{"formula": "ordered Pt2Ge0.5Si0.5", "sg": "P4/mmm", "xc": "MACE-MPA-0 (machine-learned potential)", "shear modulus (Hill average) [GPa]": 31.80, "Young's modulus (Hill average) [GPa]": 89.72, "elastic constant C11 [GPa]": 238.4, "elastic constant C12 [GPa]": 173.8, "elastic constant C13 [GPa]": 168.3, "elastic constant C33 [GPa]": 156.5}